First-principles data

Q: What does ωB97M-V//ωB97X-D3(BJ) give for gaseous Cu(O2CH)2 (name: bis(formato)copper) (remark: spin-contaminated)?
A: The energy of the relaxed cation relative to the cation at the neutral geometry is -0.53 eV.

Q: What does ωB97M-V//ωB97X-D3(BJ) give for gaseous SiH3(iPr-amd) (name: (N,N'-diisopropylacetamidinato)silane)?
A: The energy of the optimised, rearranged cation relative to the vertically ionised molecule is -0.96 eV.

Task: estimate the ωB97M-V//ωB97X-D3(BJ) result for gaseous GaMe2(PH3) (name: dimethyl(phosphine)gallium).
Answer: energy of the relaxed cation relative to the cation at the neutral geometry -0.92 eV and ΔE_relax (anion, neutral geometry → anion geometry) -0.51 eV

Q: What does ωB97M-V//ωB97X-D3(BJ) give for gaseous SnMe3(CH2SiMe3) (name: trimethyl(trimethylsilylmethyl)tin)?
A: The energy of the relaxed cation relative to the cation at the neutral geometry is -0.81 eV.

Q: What does ωB97M-V//ωB97X-D3(BJ) give for gaseous SiMe3(CH2Ph) (name: (benzyl)trimethylsilane)?
A: The energy of the relaxed cation relative to the cation at the neutral geometry is -0.40 eV.

Task: estimate the ωB97M-V//ωB97X-D3(BJ) result for gaseous ZrOI (name: iodooxozirconium).
Answer: energy of the relaxed cation relative to the cation at the neutral geometry -0.06 eV

Q: What does ωB97M-V//ωB97X-D3(BJ) give for gaseous Ta(SiH3)F4 (name: tetrafluoro(silyl)tantalum)?
A: The energy of the optimised, rearranged cation relative to the vertically ionised molecule is -2.37 eV and the ΔE_relax (anion, neutral geometry → anion geometry) is -0.69 eV.

Task: estimate the ωB97M-V//ωB97X-D3(BJ) result for gaseous SnOBr (name: bromooxotin).
Answer: energy of the optimised, rearranged cation relative to the vertically ionised molecule -1.79 eV and ΔE_relax (anion, neutral geometry → anion geometry) -0.47 eV

Task: estimate the ωB97M-V//ωB97X-D3(BJ) result for gaseous BCl(OH)2 (name: chlorodihydroxyborane).
Answer: energy of the relaxed cation relative to the cation at the neutral geometry -0.62 eV

Q: What does ωB97M-V//ωB97X-D3(BJ) give for gaseous Ru(chd) (name: (1,3-cyclohexadiene)ruthenium)?
A: The energy of the relaxed cation relative to the cation at the neutral geometry is -0.19 eV and the ΔE_relax (anion, neutral geometry → anion geometry) is -0.01 eV.

Q: What does ωB97M-V//ωB97X-D3(BJ) give for gaseous Ti(NMe2)(OH)2 (name: (dimethylamido)dihydroxotitanium)?
A: The energy of the relaxed cation relative to the cation at the neutral geometry is -0.26 eV.

Q: What does ωB97M-V//ωB97X-D3(BJ) give for gaseous ZnMe(OMe) (name: methoxo(methyl)zinc)?
A: The energy of the relaxed cation relative to the cation at the neutral geometry is -0.33 eV.

Task: estimate the ωB97M-V//ωB97X-D3(BJ) result for gaseous CH3CCl3 (name: 1,1,1-trichloroethane).
Answer: ΔE for relaxation of the cation from the neutral geometry to a weakly bound fragment complex -0.47 eV

Task: estimate the ωB97M-V//ωB97X-D3(BJ) result for gaseous C3F3 (name: trifluoropropargyl radical).
Answer: energy of the relaxed cation relative to the cation at the neutral geometry -1.22 eV and ΔE_relax (anion, neutral geometry → anion geometry) -0.99 eV

Task: estimate the ωB97M-V//ωB97X-D3(BJ) result for gaseous SiH3(NsBu2) (name: (di-sec-butylamino)silane (DSBAS)).
Answer: energy of the relaxed cation relative to the cation at the neutral geometry -0.39 eV

Q: What does ωB97M-V//ωB97X-D3(BJ) give for gaseous PH2(NH2) (name: aminophosphine)?
A: The energy of the relaxed cation relative to the cation at the neutral geometry is -1.32 eV.

Task: estimate the ωB97M-V//ωB97X-D3(BJ) result for gaseous SiMe3(NH2) (name: aminotrimethylsilane).
Answer: energy of the relaxed cation relative to the cation at the neutral geometry -0.46 eV

Task: estimate the ωB97M-V//ωB97X-D3(BJ) result for gaseous POI2 (name: diiodooxophosphorus).
Answer: energy of the relaxed cation relative to the cation at the neutral geometry -0.88 eV and ΔE_relax (anion, neutral geometry → anion geometry) -0.82 eV

Task: estimate the ωB97M-V//ωB97X-D3(BJ) result for gaseous RhOCl (name: chlorooxorhodium) (remark: a ground state's spin is unsure; spin-contaminated).
Answer: energy of the relaxed cation relative to the cation at the neutral geometry -0.10 eV

Q: What does ωB97M-V//ωB97X-D3(BJ) give for gaseous Ru(allyl)2(CO) (name: bis(allyl)(carbonyl)ruthenium)?
A: The energy of the relaxed cation relative to the cation at the neutral geometry is -1.11 eV and the ΔE_relax (anion, neutral geometry → anion geometry) is -0.33 eV.

Q: What does ωB97M-V//ωB97X-D3(BJ) give for gaseous OsO4 (name: osmium tetroxide)?
A: The energy of the relaxed cation relative to the cation at the neutral geometry is -0.30 eV and the ΔE_relax (anion, neutral geometry → anion geometry) is -0.32 eV.

Task: estimate the ωB97M-V//ωB97X-D3(BJ) result for gaseous SiMe3(SH) (name: trimethyl(sulfanyl)silane).
Answer: energy of the relaxed cation relative to the cation at the neutral geometry -0.28 eV

Q: What does ωB97M-V//ωB97X-D3(BJ) give for gaseous SiH2(NSi2H6) (name: (disilylamido)dihydridosilicon)?
A: The energy of the relaxed cation relative to the cation at the neutral geometry is -1.22 eV and the ΔE_relax (anion, neutral geometry → anion geometry) is -0.84 eV.

Q: What does ωB97M-V//ωB97X-D3(BJ) give for gaseous SbS2 (name: antimony disulfide) (remark: spin-contaminated)?
A: The energy of the optimised, rearranged cation relative to the vertically ionised molecule is -1.85 eV.

Q: What does ωB97M-V//ωB97X-D3(BJ) give for gaseous HfF(NMe2) (name: (dimethylamido)fluorohafnium)?
A: The energy of the relaxed cation relative to the cation at the neutral geometry is -0.23 eV and the ΔE_relax (anion, neutral geometry → anion geometry) is -0.12 eV.

Q: What does ωB97M-V//ωB97X-D3(BJ) give for gaseous SiF3O (name: trifluorosiloxy radical)?
A: The energy of the relaxed cation relative to the cation at the neutral geometry is -1.01 eV and the ΔE_relax (anion, neutral geometry → anion geometry) is -0.78 eV.

Task: estimate the ωB97M-V//ωB97X-D3(BJ) result for gaseous Ta(OEt) (name: ethoxotantalum) (remark: a ground state's spin is unsure).
Answer: energy of the relaxed cation relative to the cation at the neutral geometry -0.09 eV

Task: estimate the ωB97M-V//ωB97X-D3(BJ) result for gaseous SiCl(NMe2)2 (name: chlorobis(dimethylamido)silicon).
Answer: energy of the relaxed cation relative to the cation at the neutral geometry -1.51 eV and ΔE_relax (anion, neutral geometry → anion geometry) -0.93 eV

Q: What does ωB97M-V//ωB97X-D3(BJ) give for gaseous PtCl2(CO)2 (name: dicarbonyldichloroplatinum)?
A: The energy of the relaxed cation relative to the cation at the neutral geometry is -0.52 eV and the ΔE_relax (anion, neutral geometry → anion geometry) is -0.69 eV.

Q: What does ωB97M-V//ωB97X-D3(BJ) give for gaseous Ir(EtCp)(C2H4) (name: (ethylcyclopentadienyl)(ethylene)iridium)?
A: The energy of the relaxed cation relative to the cation at the neutral geometry is -0.43 eV and the ΔE_relax (anion, neutral geometry → anion geometry) is -0.24 eV.

Q: What does ωB97M-V//ωB97X-D3(BJ) give for gaseous SiH(OH)2 (name: hydridodihydroxosilicon)?
A: The energy of the relaxed cation relative to the cation at the neutral geometry is -1.33 eV and the ΔE_relax (anion, neutral geometry → anion geometry) is -0.69 eV.

Task: estimate the ωB97M-V//ωB97X-D3(BJ) result for gaseous GaCl3(thf) (name: trichloro(tetrahydrofuran)gallium).
Answer: energy of the relaxed cation relative to the cation at the neutral geometry -0.93 eV